| crystal | space group | case | expt. | theory | result |
|---|---|---|---|---|---|
| Sc2Os | Pnma | (102) surface | - | DFT (r2SCAN) | surface energy γ 1.37 J m⁻² |
| Al1 Ca1 Mg1 N4 P1 | No. 144 | - | - | DD-r²SCANH | theoretical E_gap 5.38 eV |
| Au1 Pd1 Ta2 W4 | No. 51 | - | - | DFT (r2SCAN) | crystal density 17.76 g/cm^3; decomposition energy (negative if stable) 52 meV per atom; E_coh 7.04 eV/atom; DOS at the Fermi level 0.42 per eV per atom |
| GdBi23Cu8O48 | C2 | - | - | r²SCAN+U | bulk modulus K 50 GPa |
| NiCu16ZnGe6 | Pm | (10-1) surface, no spin | - | DFT (r2SCAN) | surface energy γ 1.10 J m⁻² |
| F8 Sb2 Zn1 | No. 12 | - | - | rev-vdW-DF2 | formation energy -2.37 eV/atom |
| C4 Hf1 W1 Zr2 | No. 194 | - | - | DFT (r2SCAN) | net spin moment 0.00 μ_B/atom |
| Ba1 Cu1 Ga1 Na2 Si3 | No. 31 | - | - | DFT (r2SCAN) | formation energy -0.24 eV/atom |
| Ga1 O8 Ti2 V1 | No. 13 | - | - | r²SCAN+rVV10 | modulus of rigidity 68 GPa; Young's modulus 184 GPa |
| Al2 Cu1 F2 Li3 O4 | No. 164 | - | - | DFT (r2SCAN) | mean atomic volume 9.1 A^3/atom |
| Al2(TeO3)3 | P63/m | - | - | DFT (r2SCAN) | crystal density 3.77 g/cm^3; decomposition energy (negative if stable) -1 meV per atom; E_coh 4.70 eV/atom |
| WNiP6 | C2/m | - | - | DFT (r2SCAN) | modulus of rigidity 69 GPa; Young's modulus 173 GPa |
| Ca1 Mg1 O6 Pb1 Te1 | No. 4 | - | - | r²SCAN+rVV10 | theoretical E_gap 3.41 eV |
| O19 Sc2 Zr8 | No. 115 | - | - | r²SCAN+rVV10 | formation energy -3.75 eV/atom |
| Ca3 Cu4 Zn4 | No. 217 | (211) slab | - | DFT (r2SCAN) | surface energy γ 1.07 J m⁻² |
| C3 Mo2 Tc2 | No. 187 | (20-21) slab | - | DFT (r2SCAN) | surface energy γ 3.33 J m⁻² |
| Co4 Mn2 Sb3 Ti1 | No. 156 | neutral Co vacancy defect, Co-rich | - | DFT (r2SCAN) | formation energy E_f 0.11 eV |
| In1 Li13 Nb14 O28 | No. 147 | - | - | DFT (r2SCAN) | mean atomic volume 9.9 A^3/atom |
| zinc-blende cobalt monoxide | No. 216 | - | CoO (cubic, Fm-3m): density = 6.45 g/cm³ (298 K) | r²SCAN+U+rVV10 | crystal density 5.30 g/cm^3 |
| O5 Tl2 Zr1 | No. 62 | - | - | hybrid DFT (HSE06) | theoretical direct band gap 1.72 eV; theoretical Eg (with SOC) 1.53 eV |
| TaReO6 | P21 | - | - | DFT (r2SCAN) | bulk modulus K 38 GPa |
| K2PbSnI2Cl4 | P21/c | - | - | r²SCAN+rVV10 | mean atomic volume 34.4 A^3/atom |
| O12 V4 Y3 | No. 4 | - | - | hybrid DFT (HSE06) | theoretical E_gap 1.02 eV |
| O6 Sn1 Sr2 Zr1 | No. 14 | - | - | DFT (r2SCAN) | theoretical E_gap 4.86 eV |
| As4 Rb4 Si1 Ti1 | No. 23 | - | - | r²SCAN+rVV10 | crystal density 3.72 g/cm^3; decomposition energy (negative if stable) -5 meV per atom; E_coh 3.22 eV/atom |
| Ba1 O4 Sn3 | No. 190 | - | - | r²SCANh | mean atomic volume 19.4 A^3/atom |
| Hf1 Li2 Nb6 O11 | No. 164 | (10-10) slab | - | DFT (r2SCAN) | r2SCAN E_ads(CH4, molecular) -0.38 eV |
| Cu1 O4 Ru1 | No. 65 | - | - | DFT (r2SCAN) | largest atomic magnetic moment 0.65 Bohr magnetons; magnetisation μ0M 0.00 T; unsigned degree of spin polarisation at EF 0.00 %; energy gain of the FM state over the most stable alternative spin configuration -33 meV per magnetic atom |
| silver antimony ditelluride (AgSbTe2) | No. 123 | (101) slab | - | r²SCAN+rVV10 | surface energy γ 0.44 J m⁻² |
| Ag1 Ti1 V5 W3 | No. 129 | (001) slab | - | DFT-PBEsol | surface energy γ 1.27 J m⁻² |
| YHfAg6 | P4mm | (111) surface | - | DFT (r2SCAN) | surface energy γ 1.18 J m⁻² |
| HfMnBi | P4/nmm | - | - | DFT (r2SCAN) | largest atomic magnetic moment 3.44 Bohr magnetons; magnetisation μ0M 0.00 T; unsigned degree of spin polarisation at EF 0.00 %; energy gain of the FM state over the most stable alternative spin configuration -54 meV per magnetic atom |